LaBiGa2O6 (P-3m1), on the lattice of LaBiAl2O6 by PBE => mean NN distance 2.009 Å, mean Ga-site bond distance (CN = 2) 1.857 Å
TiMoS₂Se₂ (No. 156), -1% uniaxial strain along [1-100] by GFN1-xTB (tight binding) (remark: doubtful: it relaxed to a cell whose proportions differ from the given one's by over 8%) => energy difference ΔE with respect to the unstrained lattice 0.593 meV atom⁻¹, uniaxial stress (tension positive) -1.082 GPa